First-principles data

compound; case; method; remark; result
O vacancy near the interface between amorphous HfO2 and monolayer WSe2, HfO2 on top; 2.0 Å into the amorphous HfO2 from interface 2, at a site bonded to 3 Hf; HSE06+D3(BJ); one site in one model; "total spin magnetic moment (q = +1) 1 Bohr magnetons; nearest Hf–Hf spacing across the vacancy for q = +1 3.47 angstrom; peak single-atom spin from Hirshfeld population analysis, on Hf, in the +1 charge state 0.33 Bohr magnetons"
H interstitial near the nitrided SiO2/4H-SiC interface on the polar (0001) and (000-1) faces; 1.2 Å into the amorphous SiO2 from interface 2, the C face, (000-1), of 4H-SiC against nitrided SiO2, bonded to 1 N at charge +1, bonded to 1 C at charge -1; hybrid DFT (HSE06); "one site in one model; the H stays a proton, with its electrons on the stack's own atoms"; "total spin magnetic moment (q = 0) 1 Bohr magnetons; shortest bond distance from the H atom, to a neighbouring O, charge state 0 0.965 angstrom; IAO charge of the H atom, charge state 0 0.40 e; peak single-atom spin from Hirshfeld population analysis, on C, in the 0 charge state 0.59 Bohr magnetons"